Crystal	Case	Theory	Remark	Log10 of the zero-point-corrected reverse rate per second (at 125 °C)	Log10 of the zero-point-corrected reverse rate per second (at 400 °C)
•Ge≡Si3 dangling-bond center close to the SiO2/relaxed Si0.75Ge0.25(001) interface	0.5 Å into the Si0.75Ge0.25 from interface 2, total charge 0, reaction: Ge• + HF → Ge-F + H	LC-ωPBE + transition-state theory with a kT/h prefactor	one path at one site in one model; the released atom ends up bonded, not free; the products have a lower arrangement; not checked against measurements	-6.4	1.7
oxygen vacancy (V_O) in the vicinity of the β-Ga2O3(-201)/amorphous SiO2 interface	0.9 Å into the β-Ga2O3 from interface 2, total charge +1, reaction: H in the O vacancy → the vacancy + H on a nearby anion	r2SCAN + transition-state theory with a kT/h prefactor	one path at one site in one model; the products have a lower arrangement; not checked against measurements	9.2	11.0
near-interfacial O vacancy in the Al2O3/GaSb(001) heterostructure (Ga-terminated substrate)	0.2 Å into the amorphous Al2O3 from interface 1, the upper cation-terminated (001) face of GaSb against Al2O3, total charge +1, reaction: H in the O vacancy → the vacancy + H on a nearby anion	HISS + transition-state theory with a kT/h prefactor	one path at one site in one model; the products have a lower arrangement; not checked against measurements	5.2	8.6